First-principles data

Task: estimate the r2SCAN result for Ga₂CoMg₈ (C2/m).
Answer: average Bader volume of Mg 8.4 Å^3, average Bader volume of Co 54.5 Å^3 and average Bader volume of Ga 47.3 Å^3

Task: estimate the r2SCAN result for Tb2Fe17C3 (R-3m).
Answer: average Bader volume of Tb 15.6 Å^3, average Bader volume of Fe 12.5 Å^3 and average Bader volume of C 10.5 Å^3

Task: estimate the r²SCAN+rVV10 result for PbBa₅S₆ (C2/m).
Answer: average Bader volume of Ba 27.4 Å^3, average Bader volume of Pb 27.2 Å^3 and average Bader volume of S 35.7 Å^3

Q: What does r2SCAN give for Sc3AsN (Cmcm)?
A: The average Bader volume of Sc is 11.8 Å^3, the average Bader volume of As is 29.9 Å^3 and the average Bader volume of N is 15.2 Å^3.

Task: estimate the r2SCAN result for YPdPtSn (F-43m).
Answer: average Bader volume of Y 13.6 Å^3, average Bader volume of Pd 19.9 Å^3, average Bader volume of Pt 24.0 Å^3 and average Bader volume of Sn 19.7 Å^3

Q: What does r2SCAN give for Bi₂Zr₄Sb (I4̄2d)?
A: The average Bader volume of Zr is 17.9 Å^3, the average Bader volume of Bi is 32.7 Å^3 and the average Bader volume of Sb is 31.2 Å^3.

Task: estimate the r2SCAN result for NiSr₄ (Pm3̄m).
Answer: average Bader volume of Sr 40.3 Å^3 and average Bader volume of Ni 56.4 Å^3

Task: estimate the r2SCAN result for CuW₂P₃ (C2/m).
Answer: average Bader volume of W 13.9 Å^3, average Bader volume of Cu 10.2 Å^3 and average Bader volume of P 16.2 Å^3

Q: What does r²SCAN+rVV10 give for C₉H₁₄O₃ (P1̄)?
A: The average Bader volume of C is 10.1 Å^3, the average Bader volume of H is 5.8 Å^3 and the average Bader volume of O is 16.0 Å^3.

Task: estimate the r²SCAN+rVV10 result for La3ZnO (Imma).
Answer: average Bader volume of La 26.3 Å^3, average Bader volume of Zn 33.1 Å^3 and average Bader volume of O 12.2 Å^3

Task: estimate the r²SCAN+rVV10 result for LiI (P6₃/mmc).
Answer: average Bader volume of Li 4.1 Å^3 and average Bader volume of I 48.7 Å^3

Task: estimate the r2SCAN result for Mg4InSn5 (P4/mmm).
Answer: average Bader volume of Mg 8.0 Å^3, average Bader volume of In 26.3 Å^3 and average Bader volume of Sn 37.0 Å^3

Q: What does r2SCAN give for Mg2Rh4Zn2B (I4/mmm)?
A: The average Bader volume of Mg is 5.3 Å^3, the average Bader volume of Rh is 19.9 Å^3, the average Bader volume of Zn is 12.7 Å^3 and the average Bader volume of B is 6.8 Å^3.

Q: What does r²SCAN+rVV10 give for HoSrCsCl₆ (P312)?
A: The average Bader volume of Cs is 39.9 Å^3, the average Bader volume of Sr is 19.0 Å^3, the average Bader volume of Ho is 14.7 Å^3 and the average Bader volume of Cl is 37.1 Å^3.

Task: estimate the r2SCAN result for TlCoVS3 (P21/m).
Answer: average Bader volume of Tl 30.3 Å^3, average Bader volume of Co 11.5 Å^3, average Bader volume of V 9.4 Å^3 and average Bader volume of S 24.1 Å^3

Q: What does r²SCAN+U give for FePO₄ (Pc)?
A: The average Bader volume of Fe is 9.9 Å^3, the average Bader volume of P is 2.8 Å^3 and the average Bader volume of O is 18.8 Å^3.

Q: What does r²SCAN+rVV10 give for Bi₂Ba₆SbN (P2₁/c)?
A: The average Bader volume of Ba is 32.9 Å^3, the average Bader volume of Bi is 66.6 Å^3, the average Bader volume of Sb is 56.2 Å^3 and the average Bader volume of N is 22.4 Å^3.

Task: estimate the r2SCAN result for MoZnSr₂O₆ (C2/m).
Answer: average Bader volume of Sr 15.8 Å^3, average Bader volume of Zn 8.3 Å^3, average Bader volume of Mo 8.2 Å^3 and average Bader volume of O 12.7 Å^3

Task: estimate the r²SCAN+U result for CrCu₃O₆ (R3).
Answer: average Bader volume of Cu 8.8 Å^3, average Bader volume of Cr 6.5 Å^3 and average Bader volume of O 10.7 Å^3

Task: estimate the r2SCAN result for KTeO₂Br (P2₁/m).
Answer: average Bader volume of K 20.6 Å^3, average Bader volume of Te 19.2 Å^3, average Bader volume of Br 41.9 Å^3 and average Bader volume of O 16.2 Å^3

Task: estimate the r2SCAN result for CaCuScTeS2 (Cmcm).
Answer: average Bader volume of Ca 14.4 Å^3, average Bader volume of Cu 13.4 Å^3, average Bader volume of Sc 10.8 Å^3, average Bader volume of Te 37.6 Å^3 and average Bader volume of S 29.8 Å^3

Task: estimate the r2SCAN result for LaIr6Ge4 (P-6m2).
Answer: average Bader volume of La 19.0 Å^3, average Bader volume of Ir 18.1 Å^3 and average Bader volume of Ge 12.1 Å^3

Task: estimate the r2SCAN result for Ta₄Ca₅O₁₅ (P3̄m1).
Answer: average Bader volume of Ca 12.7 Å^3, average Bader volume of Ta 8.9 Å^3 and average Bader volume of O 13.8 Å^3

Q: What does r²SCAN+rVV10 give for Ag₄Rb₃Br₉ (R3̄m)?
A: The average Bader volume of Rb is 29.5 Å^3, the average Bader volume of Ag is 18.9 Å^3 and the average Bader volume of Br is 34.4 Å^3.

Q: What does r2SCAN give for Bi₂PtTi₆ (P6̄2m)?
A: The average Bader volume of Ti is 13.2 Å^3, the average Bader volume of Pt is 28.6 Å^3 and the average Bader volume of Bi is 31.8 Å^3.

Task: estimate the r²SCAN+rVV10 result for GaCuLa₃Se₇ (P6₃).
Answer: average Bader volume of La 21.4 Å^3, average Bader volume of Cu 14.6 Å^3, average Bader volume of Ga 13.3 Å^3 and average Bader volume of Se 30.1 Å^3

Q: What does r2SCAN give for ZnNi₉La₂ (Cmmm)?
A: The average Bader volume of La is 19.4 Å^3, the average Bader volume of Ni is 13.2 Å^3 and the average Bader volume of Zn is 13.4 Å^3.

Q: What does r²SCAN+U give for VNbO₄ (I4₁md)?
A: The average Bader volume of Nb is 8.9 Å^3, the average Bader volume of V is 7.9 Å^3 and the average Bader volume of O is 12.4 Å^3.

Task: estimate the r2SCAN result for Sn₂Pd₅La (Immm).
Answer: average Bader volume of La 22.5 Å^3, average Bader volume of Pd 19.5 Å^3 and average Bader volume of Sn 19.2 Å^3

Task: estimate the r²SCAN+rVV10 result for C₁₄H₁₄CdCl₂N₂O₄ (P1̄).
Answer: average Bader volume of N 13.4 Å^3, average Bader volume of H 4.9 Å^3, average Bader volume of Cd 15.8 Å^3, average Bader volume of C 9.5 Å^3, average Bader volume of O 17.4 Å^3 and average Bader volume of Cl 31.1 Å^3

Task: estimate the r²SCAN+rVV10 result for Y₅SbSe₅ (C2/m).
Answer: average Bader volume of Y 15.8 Å^3, average Bader volume of Sb 38.6 Å^3 and average Bader volume of Se 35.3 Å^3

Q: What does r2SCAN give for Ru₄MnHf₅ (P4/mmm)?
A: The average Bader volume of Hf is 13.1 Å^3, the average Bader volume of Mn is 17.0 Å^3 and the average Bader volume of Ru is 20.8 Å^3.